r2SCAN with the coupling to phonons run on Mg2NbB6 (P6/mmm) finished: electronic specific heat coefficient γ calculated with r2SCAN = 6.03 mJ/(mol K²)
r2SCAN with the coupling to phonons run on Nb2Ge (Cmce) finished: electronic specific heat coefficient γ calculated with r2SCAN = 6.27 mJ/(mol K²)